Within DFT (r2SCAN), Cl substituting for Si at the coincidence interface of tetragonal MoSi2(110) with bcc Ta(110) (substituting for Si 1.2 Å from the interface plane, one solute atom per 1.06 nm², matched at 3:7 surface cells, rotated by 24.7°, Ta strained by 1.4% and -3.1%) (remark: not checked against measurements; an idealized interface, with no sites tried inside the Ta) is found to have a ΔE_seg from a substitutional site in bulk MoSi2 (negative = attractive) of -1.39 eV.